Calculated properties

Formula	Symmetry	Case	Functional	Result
ReNaSiO6	No. 13	-	r2SCAN+rVV10	crystallographic density Dx 4.72 g/cm^3; decomposition energy (negative if stable) 39 meV per atom; atomization energy per atom 5.76 eV/atom
Ag3B7O13Br	No. 219	-	DFT (r2SCAN)	crystallographic density Dx 4.82 g/cm^3; decomposition energy (negative if stable) 14 meV per atom; atomization energy per atom 5.69 eV/atom
Ti4CO2	No. 47	spin-restricted	r2SCAN+rVV10	crystallographic density Dx 5.16 g/cm^3; atomization energy per atom 6.68 eV/atom; DOS(EF) 0.451 per eV per atom
Cu3PSe2S2	Pmn21	-	r2SCAN+rVV10	crystallographic density Dx 4.99 g/cm^3; decomposition energy (negative if stable) 19 meV per atom; atomization energy per atom 3.71 eV/atom
Sc2SnO5	C2/c	-	r2SCAN+rVV10	crystallographic density Dx 5.15 g/cm^3; decomposition energy (negative if stable) 67 meV per atom; atomization energy per atom 6.38 eV/atom
Mo11MnBa6Cs12O48	No. 1	-	r2SCAN+U	crystallographic density Dx 4.64 g/cm^3; decomposition energy (negative if stable) 5 meV per atom
Zn2SiAs4	No. 141	-	r2SCAN+rVV10	crystallographic density Dx 5.00 g/cm^3; atomization energy per atom 3.09 eV/atom; DOS(EF) 0.149 per eV per atom
BiGaO3	R3c	-	DFT (r2SCAN)	crystallographic density Dx 8.95 g/cm^3; decomposition energy (negative if stable) 51 meV per atom; atomization energy per atom 4.38 eV/atom